Calculated properties

Task: estimate the BEEF-vdW result for Ca at the Mg position (Ca_Mg) in MgV2O4 (No. 141) (substituted fraction x = 1/4) (remark: not the ground state).
Answer: density of states within about 0.4 eV of the Fermi level 0.564 states/eV per atom, spin polarisation near the Fermi level 94.13 %, net spin moment of the cell 16 μB and largest spin moment on one atom 1.867 μB

Q: What does BLYP+D3 give for the (110) surface of Sr2HgAsSb (Cmc21) (8.8 Å film)?
A: The electron affinity is 1.35 eV.

Task: estimate the DFT (r2SCAN) result for AuCu4(110) surface (No. 139) (7.7-Å-thick slab).
Answer: mean distance to the nearest neighbour 2.483 Å, distance between the film's outermost nuclei 6.123 Å and shortest distance between two atoms 2.427 Å

Task: estimate the optB88-vdW result for GeC (P2/m).
Answer: computed gap between filled and empty levels 0.000 eV